First-principles data

Formula & Space group & Case & Functional & Remark & Result \\
\hline
SnSb$_2$O$_6$ & C2/c, No. 15 & - & PET-OMat-S (machine-learned potential) & - & G$_H$ 56.97 GPa; polycrystalline Young's modulus (Hill) 141.4 GPa; ν$_{VRH}$ 0.241; v$_L$ (polycrystal) 5.142 km s⁻¹; aggregate shear-wave velocity V$_S$ 3.003 km s⁻¹; Debye temperature from elastic wave velocities 417.6 K \\
Ti$_2$WZr$_2$C$_5$ & R3m, No. 160 & under uniaxial strain of -1% in the [0001] direction & PBEsol & - & V/N 11 Å³/atom \\
Ni$_5$Rh$_4$Ru$_2$ & P$\bar{1}$, No. 2 & - & PBEsol & - & V/N 12 Å³/atom \\
Pt$_4$Rh$_5$ & I4/mmm, No. 139 & - & PBEsol & - & V/N 14 Å³/atom \\
orthorhombic LaTiO3 & Pnma & -0.8% uniaxial strain along [001] & PET-OMAD-S (machine-learned potential) & - & strain-induced change in total energy 0.338 meV atom⁻¹; uniaxial normal stress (compression negative) -1.135 GPa \\
HgK$_2$Cl$_4$ & C2/m, No. 12 & - & SevenNet-0+D3(BJ) (machine-learned potential) & doubtful: it relaxed to a cell whose proportions differ from the given one's by over 8% & lowest ω$_{opt}$(Γ) (< 0 if imaginary) 52.52 1/cm \\
Zn3TlFeO6 & R3m & - & LDA & - & D(E) averaged from about 0.4 eV below to about 0.4 eV above E$_F$ 0.281 states/eV per atom; spin polarization P close to the Fermi level -71.73 %; highest spin magnetic moment among all atomic sites 2.431 μ_B \\
Bi$_2$NiPdLa$_2$ & P$\bar{6}$m2, No. 187 & - & HSE06 & without LO-TO splitting & ω$_{max}$(Γ) 176 1/cm \\
LaYO3 & R-3 & -0.75% biaxial strain in the (11-20) plane & TPSS & - & computed minimum direct band gap 4.577 eV \\
IrCaNaH$_6$ & P4/nmm, No. 129 & (001) plane strained biaxially by -0.8% & HSE06 & - & computed band gap E$_g$ 4.8 eV \\
PdNi$_3$Co$_4$ & P$\bar{6}$m2, No. 187 & - & PBEsol & - & D(E) averaged from about 0.2 eV below to about 0.2 eV above E$_F$ 1.024 states/eV per atom; spin polarization P close to the Fermi level -69.78 %; highest spin magnetic moment among all atomic sites 1.702 μ_B \\
PtCo$_4$Fe$_5$ & P4/mmm, No. 123 & uniaxial ε_[001] = +3.6%, ε$_⊥$ = 0 & EAM (force field) & doubtful: it relaxed to a cell whose proportions differ from the given one's by over 8% & strain-induced change in total energy 10.35 meV atom⁻¹; uniaxial normal stress (compression negative) 7.720 GPa \\